| crystal | symmetry | case | functional | remark | result |
|---|---|---|---|---|---|
| alpha-quartz silicon(IV) oxide | P3$_2$21 | v$_{O}$–H$_{i}$, charge 0, spin 1/2, about C1 symmetry, nucleus: O with 2 Si at 1.61 Å, 2.94 Å from the atom with the most spin | r2SCAN on HSE06 geometries | this charge is never the stable one; in a test radical the isotropic part was over 25% off the all-electron value | isotropic part of the ¹⁷O hyperfine tensor -65.3 MHz; ¹⁷O anisotropic hfi parameter (A∥ − a)/2 -7.53 MHz |
| m-hafnium(IV) oxide | - | Au$_{i}$ center, charge 0, spin 1/2, about C1 symmetry, nucleus: O with 3 Hf at 2.03 to 2.16 Å, 2.71 Å from the atom with the most spin | DFT-HSE06 | this charge is never the stable one | isotropic part of the ¹⁷O hyperfine tensor -15.5 MHz; ¹⁷O anisotropic hfi parameter (A∥ − a)/2 -8.48 MHz; ¹⁷O NQCC -0.86 MHz; quadrupole asymmetry parameter 0.78; ∫(ρ↑ − ρ↓) dV over the atom's Voronoi cell 0.059 electrons; s-orbital spin population in the atom's PAW sphere 0.002 electrons |
| α-Al2O3 | R-3c | interstitial O next to interstitial O, charge +1, spin 1/2, about C1 symmetry, nucleus: O with 1 O at 1.33 Å and 2 Al at 1.82 to 2.16 Å, 1.33 Å from the atom with the most spin | DFT-HSE06 | - | isotropic part of the ¹⁷O hyperfine tensor -24.9 MHz; ¹⁷O anisotropic hfi parameter (A∥ − a)/2 -50.4 MHz; ¹⁷O NQCC -15.6 MHz; quadrupole asymmetry parameter 0.51; ∫(ρ↑ − ρ↓) dV over the atom's Voronoi cell 0.259 electrons; s-orbital spin population in the atom's PAW sphere 0.004 electrons |
| zinc monoxide (ZnO) | - | Mg$_{Zn}$–v$_{Zn}$, charge -1, spin 1/2, about Cs symmetry, nucleus: O with 3 Zn at 2.00 to 2.01 Å, with the most spin | PBEsol on HSE06 geometries | - | isotropic part of the ¹⁷O hyperfine tensor -16.2 MHz; ¹⁷O anisotropic hfi parameter (A∥ − a)/2 -54.4 MHz; ¹⁷O NQCC -2.48 MHz; ∫(ρ↑ − ρ↓) dV over the atom's Voronoi cell 0.382 electrons |
| m-zirconium(IV) oxide | - | C$_{O}$ center, charge +2, spin 1, on the O site with 3 Zr at a mean 2.09 Å, about C1 symmetry, nucleus: O with 1 C at 1.32 Å and 2 Zr at 2.19 to 2.23 Å, 1.32 Å from the atom with the most spin | DD-PBE0 on HSE06 geometries | this charge is never the stable one; the ground state is unsure | isotropic part of the ¹⁷O hyperfine tensor -12.1 MHz; ¹⁷O anisotropic hfi parameter (A∥ − a)/2 10.8 MHz; ¹⁷O NQCC -5.44 MHz; ∫(ρ↑ − ρ↓) dV over the atom's Voronoi cell 0.260 electrons |
| bixbyite diindium trioxide | Ia$\bar{3}$ | N$_{O}$–F$_{i}$, charge -1, spin 1/2, about C1 symmetry, nucleus: O with 4 In at 2.17 to 2.21 Å, 2.8 Å from the atom with the most spin | DD-PBE0 on HSE06 geometries | a lower, rearranged state exists | isotropic part of the ¹⁷O hyperfine tensor -11.7 MHz; ¹⁷O anisotropic hfi parameter (A∥ − a)/2 -6.59 MHz; ¹⁷O NQCC 1.01 MHz; ∫(ρ↑ − ρ↓) dV over the atom's Voronoi cell 0.036 electrons |
| rutile germanium(IV) oxide | P4$_2$/mnm | Cu$_{Ge}$ center, charge -1, spin 1, about D2h symmetry, nucleus: O with 3 Ge at 1.89 Å, 4.35 Å from the atom with the most spin, mean of 2 alike | r2SCAN on HSE06 geometries | in a test radical the isotropic part was over 25% off the all-electron value | isotropic part of the ¹⁷O hyperfine tensor -5.13 MHz; ¹⁷O anisotropic hfi parameter (A∥ − a)/2 -1.52 MHz |
| tetragonal strontium titanium trioxide | - | Cu$_{Ti}$ center, charge -1, spin 1, about C1 symmetry, nucleus: O with 2 Ti at 1.95 to 2.00 Å and 2 Sr at 2.68 to 2.69 Å, 5.84 Å from the atom with the most spin, mean of 2 alike | PBEsol on HSE06 geometries | some of the distortion may be the host's own | isotropic part of the ¹⁷O hyperfine tensor -2.89 MHz; ¹⁷O anisotropic hfi parameter (A∥ − a)/2 -1.41 MHz; ¹⁷O NQCC -0.95 MHz; ∫(ρ↑ − ρ↓) dV over the atom's Voronoi cell 0.017 electrons |
| HfZrO4 | Pc | Sb on Hf's site, polar orthorhombic phase, Hf and Zr in alternate (001) planes, charge -2, spin 1/2, about C1 symmetry, nucleus: O with 2 Zr at 2.11 to 2.16 Å, 1 Hf at 2.19 Å and 1 Sb at 2.36 Å, 5.43 Å from the atom with the most spin | r2SCAN on HSE06 geometries | this charge is never the stable one; a lower, rearranged state exists; in a test radical the isotropic part was over 25% off the all-electron value | isotropic part of the ¹⁷O hyperfine tensor -10.3 MHz; ¹⁷O anisotropic hfi parameter (A∥ − a)/2 -0.60 MHz |
| InGaZnO4 | P2/m | Sn on In's site next to a vacancy of In, Ga and Zn ordered in rows, charge -1, spin 1/2, on the In site with 6 O at a mean 2.19 Å and the In site with 6 O at a mean 2.19 Å, about C1 symmetry, nucleus: O with 1 Zn at 2.02 Å and 2 In at 2.23 Å, with the most spin | PBEsol on HSE06 geometries | - | isotropic part of the ¹⁷O hyperfine tensor -20.4 MHz; ¹⁷O anisotropic hfi parameter (A∥ − a)/2 -81.1 MHz; ¹⁷O NQCC -7.77 MHz; ∫(ρ↑ − ρ↓) dV over the atom's Voronoi cell 0.569 electrons |
| anatase TiO2 | I41/amd | Al on Ti's site, charge 0, spin 1/2, about Cs symmetry, nucleus: O with 1 Al at 1.94 Å and 2 Ti at 2.07 to 2.28 Å, with the most spin | PBEsol on HSE06 geometries | a lower, rearranged state exists | isotropic part of the ¹⁷O hyperfine tensor -26.4 MHz; ¹⁷O anisotropic hfi parameter (A∥ − a)/2 -97.7 MHz; ¹⁷O NQCC -10.1 MHz; ∫(ρ↑ − ρ↓) dV over the atom's Voronoi cell 0.670 electrons |
| beta-trisilicon tetranitride | P6$_3$/m | P$_{Si}$–O$_{i}$, charge 0, spin 1/2, about Cs symmetry, nucleus: O with 1 P at 1.49 Å, part of the defect, 4.48 Å from the atom with the most spin | DD-PBE0 on HSE06 geometries | - | isotropic part of the ¹⁷O hyperfine tensor 0.03 MHz; ¹⁷O anisotropic hfi parameter (A∥ − a)/2 -0.10 MHz; ¹⁷O NQCC -4.78 MHz; ∫(ρ↑ − ρ↓) dV over the atom's Voronoi cell 0.000 electrons |
| zirconium(IV) silicate (ZrSiO$_4$) | I4$_1$/amd | v$_{O}$ center, charge -1, spin 1/2, about Cs symmetry, nucleus: O with 1 Si at 1.68 Å and 2 Zr at 2.16 to 2.21 Å, 4.36 Å from the atom with the most spin | DFT-HSE06 | - | isotropic part of the ¹⁷O hyperfine tensor 2.78 MHz; ¹⁷O anisotropic hfi parameter (A∥ − a)/2 0.38 MHz; ¹⁷O NQCC -2.61 MHz; quadrupole asymmetry parameter 0.80; ∫(ρ↑ − ρ↓) dV over the atom's Voronoi cell 0.000 electrons; p-projected spin magnetization within the atom's PAW sphere -0.001 electrons |
| sinoite (disilicon dinitride oxide) | - | O$_{N}$ center, charge 0, spin 1/2, about C1 symmetry, nucleus: O with 2 Si at 1.62 Å, 3.78 Å from the atom with the most spin | PBEsol on HSE06 geometries | this charge is never the stable one | isotropic part of the ¹⁷O hyperfine tensor -3.93 MHz; ¹⁷O anisotropic hfi parameter (A∥ − a)/2 -0.22 MHz; ¹⁷O NQCC -4.95 MHz; ∫(ρ↑ − ρ↓) dV over the atom's Voronoi cell 0.002 electrons |
| hafnium(IV) silicate (HfSiO$_4$) | I4$_1$/amd | v$_{Si}$ center, charge 0, spin 1, about C1 symmetry, nucleus: O with 1 O at 1.21 Å, part of the defect and with the most spin | r2SCAN on HSE06 geometries | a lower, rearranged state exists; the state is in doubt; in a test radical the isotropic part was over 25% off the all-electron value | isotropic part of the ¹⁷O hyperfine tensor -66.1 MHz; ¹⁷O anisotropic hfi parameter (A∥ − a)/2 49.5 MHz |
| hexagonal lanthanum sesquioxide | P$\bar{3}$m1 | v$_{O}$–v$_{O}$, charge -3, spin 3/2, on the O site with 4 La at a mean 2.39 Å and the O site with 4 La at a mean 2.39 Å, about C2h symmetry, nucleus: O with 4 La at 2.33 to 2.44 Å, 4.6 Å from the atom with the most spin, mean of 4 alike | DD-PBE0 on HSE06 geometries | the ground state is unsure | isotropic part of the ¹⁷O hyperfine tensor -0.41 MHz; ¹⁷O anisotropic hfi parameter (A∥ − a)/2 -0.64 MHz; ∫(ρ↑ − ρ↓) dV over the atom's Voronoi cell 0.043 electrons |
| rutile tin(IV) oxide | P4$_2$/mnm | N$_{O}$–v$_{O}$, charge +2, spin 1/2, about C2v symmetry, nucleus: O with 3 Sn at 2.06 to 2.08 Å, 2.99 Å from the atom with the most spin, mean of 4 alike | DD-PBE0 on HSE06 geometries | - | isotropic part of the ¹⁷O hyperfine tensor -0.09 MHz; ¹⁷O anisotropic hfi parameter (A∥ − a)/2 -1.34 MHz; ¹⁷O NQCC 6.32 MHz; ∫(ρ↑ − ρ↓) dV over the atom's Voronoi cell 0.005 electrons |